DFT results

| Crystal | Space group | System | Functional | Shortest Br-Al distance [Å] | Distance of Br from the nearest ideal Ni site (a vacated one) [Å] |
|---|---|---|---|---|---|
| trigonal Al$_3$Ni$_2$ | P-3m1 | Br interstitial, energetically preferred kick-out site, Br on the Ni site with the Ni atom pushed off-lattice, Br coordinated by 7 Al | DFT (r2SCAN) | 2.25 | 0.59 |